## Cu5Mo [P4/mmm, no. 123]
DFT-r2SCAN results
electrons per atom (filled shells, Mo 4d): 5.4
band centre from the Fermi level (filled shells, Mo 4d): -2.72 eV
electrons per atom (filled shells, Cu 3d): 9.8
band centre from the Fermi level (filled shells, Cu 3d): -3.05 eV

## Cs5ReO6 [C2/m]
DFT-r2SCAN results
electrons per atom (filled shells, Cs 5p): 5.9
band centre from the valence band top (filled shells, Cs 5p): -7.91 eV
electrons per atom (filled shells, Re 5d): 3.9
band centre from the valence band top (filled shells, Re 5d): -4.07 eV
electrons per atom (filled shells, O 2p): 5.1
band centre from the valence band top (filled shells, O 2p): -1.60 eV

## Ni3Sc4Y2C3 [C2/c, no. 15]
DFT-r2SCAN results
electrons per atom (filled shells, Y 4d): 2.0
electrons per atom (filled shells, Sc 3d): 1.8
band centre from the Fermi level (filled shells, Sc 3d): -2.14 eV
electrons per atom (filled shells, Ni 3d): 8.9
band centre from the Fermi level (filled shells, Ni 3d): -1.64 eV
electrons per atom (filled shells, C 2p): 3.4

## Mo2Eu2O7 [R-3m, no. 166]
r2SCAN+U results
electrons per atom (filled shells, O 2p): 4.9
band centre from the Fermi level (filled shells, O 2p): -4.04 eV

## Al5PtNiSr [Imm2, no. 44]
DFT-r2SCAN results
electrons per atom (filled shells, Ni 3d): 8.9
band centre from the Fermi level (filled shells, Ni 3d): -2.26 eV
electrons per atom (filled shells, Pt 5d): 9.1
band centre from the Fermi level (filled shells, Pt 5d): -4.45 eV
electrons per atom (filled shells, Al 3p): 2.3
band centre from the Fermi level (filled shells, Al 3p): -3.35 eV

## CdMg2K3H9 [P-3m1, no. 164]
DFT-r2SCAN results
electrons per atom (filled shells, K 3p): 6.0
band centre from the valence band top (filled shells, K 3p): -13.43 eV
electrons per atom (filled shells, Cd 4d): 10
band centre from the valence band top (filled shells, Cd 4d): -7.91 eV
electrons per atom (filled shells, H 1s): 1.6
band centre from the valence band top (filled shells, H 1s): -2.50 eV

## Tl4UO11C3 [C2/c, no. 15]
DFT-r2SCAN results
electrons per atom (filled shells, U 5f): 2.5
band centre from the valence band top (filled shells, U 5f): -2.07 eV
electrons per atom (filled shells, C 2p): 1.4
band centre from the valence band top (filled shells, C 2p): -5.88 eV
electrons per atom (filled shells, O 2p): 4.6
band centre from the valence band top (filled shells, O 2p): -3.02 eV

## Sn2SbSe6 [C2/m, no. 12]
r2SCAN+rVV10 results
electrons per atom (filled shells, Se 4p): 4.4
band centre from the Fermi level (filled shells, Se 4p): -2.65 eV